Simulation summary

We ran r²SCAN + dilute-defect thermodynamics on the V_Re defect in Al-Re compound Al6Re in Cmcm, no. 63 (remark: this method missed its lab check on diffusion in compounds) and found that its E_f^eff (300 °C, stoichiometric) is 1.17 eV, its effective defect formation energy E_f,eff from the local Arrhenius slope of concentration at 300 °C, off-stoichiometric with 0.2 at.% excess Al is 0.10 eV and its effective defect formation energy E_f,eff from the local Arrhenius slope of concentration at 300 °C, off-stoichiometric with 0.2 at.% excess Re is 2.84 eV. We ran r²SCAN + dilute-defect thermodynamics on the Al_i defect in Al-Li compound Al3Li in Pm-3m, no. 221 (Al-Al dumbbell on the Al site, approximately along ⟨001⟩) (remark: not checked against measurements) and found that its E_f^eff (300 °C, stoichiometric) is 2.49 eV, its effective defect formation energy E_f,eff from the local Arrhenius slope of concentration at 300 °C, off-stoichiometric with 0.2 at.% excess Al is 2.46 eV and its effective defect formation energy E_f,eff from the local Arrhenius slope of concentration at 300 °C, off-stoichiometric with 0.2 at.% excess Li is 2.51 eV. We ran RPBE + dilute-defect thermodynamics on the V_Y defect in yttrium monosilicide (YSi) in Cmcm, no. 63 (remark: the same calculation in r2SCAN missed its lab check on diffusion in compounds) and found that its E_f^eff (300 °C, stoichiometric) is 1.92 eV, its effective defect formation energy E_f,eff from the local Arrhenius slope of concentration at 300 °C, off-stoichiometric with 0.2 at.% excess Si is 0.67 eV and its effective defect formation energy E_f,eff from the local Arrhenius slope of concentration at 300 °C, off-stoichiometric with 0.2 at.% excess Y is 3.85 eV. We ran r²SCAN + dilute-defect thermodynamics on the Ti_i defect in Al-Ti compound Al2Ti in Cmmm, no. 65 (open-site interstitial, not a dumbbell, lowest such configuration found, a < b) (remark: not checked against measurements; uses lower magnetic states in which it wasn't relaxed) and found that its E_f^eff (300 °C, stoichiometric) is 4.30 eV, its effective defect formation energy E_f,eff from the local Arrhenius slope of concentration at 300 °C, off-stoichiometric with 0.2 at.% excess Al is 5.08 eV and its effective defect formation energy E_f,eff from the local Arrhenius slope of concentration at 300 °C, off-stoichiometric with 0.2 at.% excess Ti is 3.53 eV. When hafnium antisite on the silicon site paired with silicon interstitial in hafnium disilicide (HfSi2) in Cmcm, no. 63 (most stable of the geometries considered) is calculated with PBEsol + dilute-defect thermodynamics (remark: not checked against measurements), the E_f^eff (300 °C, stoichiometric) is 6.19 eV, the effective defect formation energy E_f,eff from the local Arrhenius slope of concentration at 300 °C, off-stoichiometric with 0.2 at.% excess Hf is 4.54 eV and the effective defect formation energy E_f,eff from the local Arrhenius slope of concentration at 300 °C, off-stoichiometric with 0.2 at.% excess Si is 7.02 eV. We ran PBEsol + dilute-defect thermodynamics on the Ni_Si defect in nickel monosilicide (NiSi) in Pnma, no. 62 (remark: not checked against measurements) and found that its E_f^eff (300 °C, stoichiometric) is 1.72 eV, its effective defect formation energy E_f,eff from the local Arrhenius slope of concentration at 300 °C, off-stoichiometric with 0.2 at.% excess Ni is -0.01 eV and its effective defect formation energy E_f,eff from the local Arrhenius slope of concentration at 300 °C, off-stoichiometric with 0.2 at.% excess Si is 4.16 eV. When zirconium antisite on the aluminum site paired with aluminum interstitial in zirconium trialuminide (Al3Zr) in I4/mmm, no. 139 (energetically most favorable configuration among those sampled, ZrAl3 prototype, Strukturbericht D0_23) is calculated with r²SCAN + dilute-defect thermodynamics (remark: not checked against measurements), the E_f^eff (300 °C, stoichiometric) is 3.68 eV, the effective defect formation energy E_f,eff from the local Arrhenius slope of concentration at 300 °C, off-stoichiometric with 0.2 at.% excess Al is 5.26 eV and the effective defect formation energy E_f,eff from the local Arrhenius slope of concentration at 300 °C, off-stoichiometric with 0.2 at.% excess Zr is 2.45 eV. When the Nb_i defect in niobium trialuminide (Al3Nb) in I4/mmm, no. 139 (Strukturbericht D0_22, non-split, open-site interstitial, lowest E_f of those found) is calculated with RPBE + dilute-defect thermodynamics (remark: not checked against measurements), the E_f^eff (300 °C, stoichiometric) is 6.69 eV, the effective defect formation energy E_f,eff from the local Arrhenius slope of concentration at 300 °C, off-stoichiometric with 0.2 at.% excess Al is 8.31 eV and the effective defect formation energy E_f,eff from the local Arrhenius slope of concentration at 300 °C, off-stoichiometric with 0.2 at.% excess Nb is 5.47 eV. When the V_Si defect in pentatungsten trisilicide (W5Si3) in I4/mcm, no. 140 (site symmetry m.2m, multiplicity 8) is calculated with RPBE + dilute-defect thermodynamics (remark: the same calculation in r2SCAN missed its lab check on diffusion in compounds), the E_f^eff (300 °C, stoichiometric) is 1.34 eV, the effective defect formation energy E_f,eff from the local Arrhenius slope of concentration at 300 °C, off-stoichiometric with 0.2 at.% excess Si is 1.94 eV and the effective defect formation energy E_f,eff from the local Arrhenius slope of concentration at 300 °C, off-stoichiometric with 0.2 at.% excess W is 1.12 eV. When the V_Al defect in tantalum trialuminide (Al3Ta) in I4/mmm, no. 139 (site with mult. 2, site symm. 4/mmm, Al3Ti-type (D0_22) structure) is calculated with r²SCAN + dilute-defect thermodynamics (remark: this method missed its lab check on diffusion in compounds), the E_f^eff (300 °C, stoichiometric) is 1.68 eV, the effective defect formation energy E_f,eff from the local Arrhenius slope of concentration at 300 °C, off-stoichiometric with 0.2 at.% excess Al is 2.15 eV and the effective defect formation energy E_f,eff from the local Arrhenius slope of concentration at 300 °C, off-stoichiometric with 0.2 at.% excess Ta is 1.33 eV. We ran r²SCAN + dilute-defect thermodynamics on the V_Al defect in Mo-Al compound Mo3Al in Pm-3n, no. 223 (remark: this method missed its lab check on diffusion in compounds) and found that its E_f^eff (300 °C, stoichiometric) is 3.08 eV, its effective defect formation energy E_f,eff from the local Arrhenius slope of concentration at 300 °C, off-stoichiometric with 0.2 at.% excess Al is 4.11 eV and its effective defect formation energy E_f,eff from the local Arrhenius slope of concentration at 300 °C, off-stoichiometric with 0.2 at.% excess Mo is 2.06 eV. When Al on Ni's site in Ni5Al3 in Cmmm (site of multiplicity 4 and symmetry ..2/m, with the a axis shorter than b) is calculated with RPBE + dilute-defect thermodynamics (remark: not checked against measurements), the E_f^eff (300 °C, stoichiometric) is 1.20 eV, the effective defect formation energy E_f,eff from the local Arrhenius slope of concentration at 300 °C, off-stoichiometric with 0.2 at.% excess Al is 0.79 eV and the effective defect formation energy E_f,eff from the local Arrhenius slope of concentration at 300 °C, off-stoichiometric with 0.2 at.% excess Ni is 1.62 eV. When Co on Si's site in CoSi in P213 is calculated with PBEsol + dilute-defect thermodynamics (remark: not checked against measurements), the E_f^eff (300 °C, stoichiometric) is 1.35 eV, the effective defect formation energy E_f,eff from the local Arrhenius slope of concentration at 300 °C, off-stoichiometric with 0.2 at.% excess Co is 0.00 eV and the effective defect formation energy E_f,eff from the local Arrhenius slope of concentration at 300 °C, off-stoichiometric with 0.2 at.% excess Si is 4.05 eV. When the V_Al defect in Al-Mo compound Al5Mo in R-3c, no. 167 (Wyckoff mult. 12, site symm. 3.) is calculated with r²SCAN + dilute-defect thermodynamics (remark: this method missed its lab check on diffusion in compounds), the E_f^eff (300 °C, stoichiometric) is 1.14 eV, the effective defect formation energy E_f,eff from the local Arrhenius slope of concentration at 300 °C, off-stoichiometric with 0.2 at.% excess Al is 1.29 eV and the effective defect formation energy E_f,eff from the local Arrhenius slope of concentration at 300 °C, off-stoichiometric with 0.2 at.% excess Mo is 0.74 eV. We ran r²SCAN + dilute-defect thermodynamics on the V_Os defect in Os-Al compound OsAl in Pm-3m, no. 221 (remark: this method missed its lab check on diffusion in compounds; uses lower magnetic states in which it wasn't relaxed) and found that its E_f^eff (300 °C, stoichiometric) is 1.49 eV, its effective defect formation energy E_f,eff from the local Arrhenius slope of concentration at 300 °C, off-stoichiometric with 0.2 at.% excess Al is 0.99 eV and its effective defect formation energy E_f,eff from the local Arrhenius slope of concentration at 300 °C, off-stoichiometric with 0.2 at.% excess Os is 2.00 eV. When the V_Al defect in Al-Sc compound Al2Sc in Fd-3m, no. 227 is calculated with PBEsol + dilute-defect thermodynamics (remark: the same calculation in r2SCAN missed its lab check on diffusion in compounds), the E_f^eff (300 °C, stoichiometric) is 1.51 eV, the effective defect formation energy E_f,eff from the local Arrhenius slope of concentration at 300 °C, off-stoichiometric with 0.2 at.% excess Al is 1.98 eV and the effective defect formation energy E_f,eff from the local Arrhenius slope of concentration at 300 °C, off-stoichiometric with 0.2 at.% excess Sc is 1.03 eV. We ran RPBE + dilute-defect thermodynamics on the Cu_i defect in Cu-Al compound Cu3Al in Pmmn, no. 59 ((Cu-Cu)_Cu split interstitial, axis close to ⟨10-1⟩, lattice parameter a smaller than b) (remark: not checked against measurements) and found that its E_f^eff (300 °C, stoichiometric) is 2.90 eV, its effective defect formation energy E_f,eff from the local Arrhenius slope of concentration at 300 °C, off-stoichiometric with 0.2 at.% excess Al is 2.96 eV and its effective defect formation energy E_f,eff from the local Arrhenius slope of concentration at 300 °C, off-stoichiometric with 0.2 at.% excess Cu is 2.84 eV. When Rh on Al's site in RhAl in Pm-3m is calculated with RPBE + dilute-defect thermodynamics (remark: not checked against measurements), the E_f^eff (300 °C, stoichiometric) is 2.29 eV, the effective defect formation energy E_f,eff from the local Arrhenius slope of concentration at 300 °C, off-stoichiometric with 0.2 at.% excess Al is 3.81 eV and the effective defect formation energy E_f,eff from the local Arrhenius slope of concentration at 300 °C, off-stoichiometric with 0.2 at.% excess Rh is 0.78 eV. When the V_Ni defect in dinickel silicide (Ni2Si) in Pnma, no. 62 (site with mult. 4 and site symm. .m., lowest in energy of those found) is calculated with RPBE + dilute-defect thermodynamics (remark: the same calculation in r2SCAN missed its lab check on diffusion in compounds), the E_f^eff (300 °C, stoichiometric) is 0.80 eV, the effective defect formation energy E_f,eff from the local Arrhenius slope of concentration at 300 °C, off-stoichiometric with 0.2 at.% excess Ni is 1.07 eV and the effective defect formation energy E_f,eff from the local Arrhenius slope of concentration at 300 °C, off-stoichiometric with 0.2 at.% excess Si is 0.01 eV. We ran PBEsol + dilute-defect thermodynamics on Si on Nb's site in NbSi2 in P6222 (remark: not checked against measurements) and found that its E_f^eff (300 °C, stoichiometric) is 3.23 eV, its effective defect formation energy E_f,eff from the local Arrhenius slope of concentration at 300 °C, off-stoichiometric with 0.2 at.% excess Nb is 6.59 eV and its effective defect formation energy E_f,eff from the local Arrhenius slope of concentration at 300 °C, off-stoichiometric with 0.2 at.% excess Si is 0.00 eV. When the V_Sc defect in scandium monosilicide (ScSi) in Cmcm, no. 63 is calculated with r²SCAN + dilute-defect thermodynamics (remark: this method missed its lab check on diffusion in compounds), the E_f^eff (300 °C, stoichiometric) is 2.12 eV, the effective defect formation energy E_f,eff from the local Arrhenius slope of concentration at 300 °C, off-stoichiometric with 0.2 at.% excess Sc is 4.24 eV and the effective defect formation energy E_f,eff from the local Arrhenius slope of concentration at 300 °C, off-stoichiometric with 0.2 at.% excess Si is 0.63 eV. When the V_Al defect in Cu-Al compound CuAl in C2/m, no. 12 (site with mult. 2, site symm. 2/m, unit cell with beta = 125°) is calculated with RPBE + dilute-defect thermodynamics (remark: the same calculation in r2SCAN missed its lab check on diffusion in compounds), the E_f^eff (300 °C, stoichiometric) is 0.81 eV, the effective defect formation energy E_f,eff from the local Arrhenius slope of concentration at 300 °C, off-stoichiometric with 0.2 at.% excess Al is 1.07 eV and the effective defect formation energy E_f,eff from the local Arrhenius slope of concentration at 300 °C, off-stoichiometric with 0.2 at.% excess Cu is 0.64 eV. We ran r²SCAN + dilute-defect thermodynamics on Lu vacancy in Al3Lu in Pm-3m (remark: this method missed its lab check on diffusion in compounds) and found that its E_f^eff (300 °C, stoichiometric) is 1.31 eV, its effective defect formation energy E_f,eff from the local Arrhenius slope of concentration at 300 °C, off-stoichiometric with 0.2 at.% excess Al is 0.01 eV and its effective defect formation energy E_f,eff from the local Arrhenius slope of concentration at 300 °C, off-stoichiometric with 0.2 at.% excess Lu is 3.00 eV. When the Al_i defect in platinum dialuminide (PtAl2) in Fm-3m, no. 225 (non-split, open-site interstitial, lowest E_f of those found) is calculated with PBEsol + dilute-defect thermodynamics (remark: not checked against measurements), the E_f^eff (300 °C, stoichiometric) is 0.36 eV, the effective defect formation energy E_f,eff from the local Arrhenius slope of concentration at 300 °C, off-stoichiometric with 0.2 at.% excess Al is 0.00 eV and the effective defect formation energy E_f,eff from the local Arrhenius slope of concentration at 300 °C, off-stoichiometric with 0.2 at.% excess Pt is 0.54 eV. When interstitial Al in CuAl2 in I4/mcm (in an open site, not as a dumbbell, lowest such form found) is calculated with PBEsol + dilute-defect thermodynamics (remark: not checked against measurements), the E_f^eff (300 °C, stoichiometric) is 2.20 eV, the effective defect formation energy E_f,eff from the local Arrhenius slope of concentration at 300 °C, off-stoichiometric with 0.2 at.% excess Al is 1.98 eV and the effective defect formation energy E_f,eff from the local Arrhenius slope of concentration at 300 °C, off-stoichiometric with 0.2 at.% excess Cu is 2.43 eV. We ran PBEsol + dilute-defect thermodynamics on the Al_Zr defect in Zr-Al compound Zr4Al3 in P6/mmm, no. 191 (site with 2 equivalent positions in the cell and -6m2 symmetry) (remark: not checked against measurements) and found that its E_f^eff (300 °C, stoichiometric) is 1.41 eV, its effective defect formation energy E_f,eff from the local Arrhenius slope of concentration at 300 °C, off-stoichiometric with 0.2 at.% excess Al is -0.01 eV and its effective defect formation energy E_f,eff from the local Arrhenius slope of concentration at 300 °C, off-stoichiometric with 0.2 at.% excess Zr is 2.82 eV. When the Si_Ru defect in ruthenium silicide (Ru2Si) in Pnma, no. 62 (site with mult. 4 and site symm. .m., lowest in energy of those found) is calculated with r²SCAN + dilute-defect thermodynamics (remark: not checked against measurements), the E_f^eff (300 °C, stoichiometric) is 1.06 eV, the effective defect formation energy E_f,eff from the local Arrhenius slope of concentration at 300 °C, off-stoichiometric with 0.2 at.% excess Ru is 2.12 eV and the effective defect formation energy E_f,eff from the local Arrhenius slope of concentration at 300 °C, off-stoichiometric with 0.2 at.% excess Si is -0.01 eV. When Rh on Si's site in RhSi in Pnma is calculated with RPBE + dilute-defect thermodynamics (remark: not checked against measurements), the E_f^eff (300 °C, stoichiometric) is 3.01 eV, the effective defect formation energy E_f,eff from the local Arrhenius slope of concentration at 300 °C, off-stoichiometric with 0.2 at.% excess Rh is 0.00 eV and the effective defect formation energy E_f,eff from the local Arrhenius slope of concentration at 300 °C, off-stoichiometric with 0.2 at.% excess Si is 5.69 eV. We ran PBEsol + dilute-defect thermodynamics on the Si_i defect in titanium monosilicide (TiSi) in Pnma, no. 62 (non-split, open-site interstitial, lowest E_f of those found) (remark: not checked against measurements) and found that its E_f^eff (300 °C, stoichiometric) is 4.16 eV, its effective defect formation energy E_f,eff from the local Arrhenius slope of concentration at 300 °C, off-stoichiometric with 0.2 at.% excess Si is 2.48 eV and its effective defect formation energy E_f,eff from the local Arrhenius slope of concentration at 300 °C, off-stoichiometric with 0.2 at.% excess Ti is 5.83 eV. We ran r²SCAN + dilute-defect thermodynamics on the Cu_Al defect in Cu-Al compound Cu2Al3 in P-3m1, no. 164 (2-fold Wyckoff position with site symmetry 3m.) (remark: not checked against measurements) and found that its E_f^eff (300 °C, stoichiometric) is 0.27 eV, its effective defect formation energy E_f,eff from the local Arrhenius slope of concentration at 300 °C, off-stoichiometric with 0.2 at.% excess Al is 0.51 eV and its effective defect formation energy E_f,eff from the local Arrhenius slope of concentration at 300 °C, off-stoichiometric with 0.2 at.% excess Cu is 0.12 eV. When scandium antisite on the aluminum site paired with aluminum interstitial in scandium trialuminide (Al3Sc) in Pm-3m, no. 221 (most stable of the geometries considered) is calculated with RPBE + dilute-defect thermodynamics (remark: not checked against measurements), the E_f^eff (300 °C, stoichiometric) is 3.82 eV, the effective defect formation energy E_f,eff from the local Arrhenius slope of concentration at 300 °C, off-stoichiometric with 0.2 at.% excess Al is 4.92 eV and the effective defect formation energy E_f,eff from the local Arrhenius slope of concentration at 300 °C, off-stoichiometric with 0.2 at.% excess Sc is 2.68 eV. When the Si_i defect in trinickel silicide (Ni3Si) in Pm-3m, no. 221 (Si-Ni dumbbell on the Ni site, approximately along ⟨100⟩) is calculated with RPBE + dilute-defect thermodynamics (remark: not checked against measurements; uses lower magnetic states in which it wasn't relaxed), the E_f^eff (300 °C, stoichiometric) is 3.71 eV, the effective defect formation energy E_f,eff from the local Arrhenius slope of concentration at 300 °C, off-stoichiometric with 0.2 at.% excess Ni is 4.49 eV and the effective defect formation energy E_f,eff from the local Arrhenius slope of concentration at 300 °C, off-stoichiometric with 0.2 at.% excess Si is 2.94 eV.